1. TbH3 (space group P-3c1): r2SCAN meta-GGA color coordinate L* 58, CIE 1976 a* coordinate 2, CIELAB b* (+ yellow, − blue) -6, C*ab 6
2. orthorhombic Sr₂NiAgSn₄ (space group Amm2, no. 38): r2SCAN meta-GGA color coordinate L* 72, CIE 1976 a* coordinate 0.00, CIELAB b* (+ yellow, − blue) -3, C*ab 3